First-principles data

hybrid DFT (HSE06) run on ordered Hf0.5Zr0.5O2 (Pc), Ti_Hf-Ga_Hf pair, polar orthorhombic phase, Hf and Zr in alternate (001) planes, charge 0, spin 1/2, about C1 symmetry, nucleus: Ga with 4 O at 1.90 to 1.97 Å, part of the defect, 2.81 Å from the atom with the most spin (remark: a lower, rearranged state exists) finished: nuclear quadrupole coupling constant (NQCC) of gallium-69 = 23.0 MHz, η_EFG = 0.36, atomic spin population (Voronoi partitioning) = 0.000 electrons, net s-electron spin within the atom's projector augmented-wave sphere = -0.001 electrons, Np↑ − Np↓ in the atom's PAW sphere = -0.001 electrons
DD-PBE0 on HSE06 geometries run on wurtzite gallium mononitride, Mn_Ga-Mg_Ga pair, charge -1, spin 2, about Cs symmetry, nucleus: Ga with 4 N at 1.92 to 1.95 Å, 3.21 Å from the atom with the most spin, mean of 2 alike finished: nuclear quadrupole coupling constant (NQCC) of gallium-69 = -4.18 MHz, atomic spin population (Voronoi partitioning) = 0.012 electrons
r²SCAN on HSE06 geometries run on beta-gallium sesquioxide, H_i-Be_Ga pair, charge +1, spin 1/2, on the Ga site with 4 O at a mean 1.84 Å, about C1 symmetry, nucleus: Ga with 4 O at 1.81 to 1.93 Å, 1.93 Å from the atom with the most spin finished: nuclear quadrupole coupling constant (NQCC) of gallium-69 = 27.7 MHz, atomic spin population (Voronoi partitioning) = -0.007 electrons
PBEsol on HSE06 geometries run on w-aluminium nitride, S_N-Ga_Al pair, charge 0, spin 1/2, about Cs symmetry, nucleus: Ga with 3 N at 1.96 to 1.97 Å, 1 S at 2.36 Å and 1 Al at 2.63 Å, part of the defect and with the most spin finished: nuclear quadrupole coupling constant (NQCC) of gallium-69 = 17.2 MHz, atomic spin population (Voronoi partitioning) = 0.242 electrons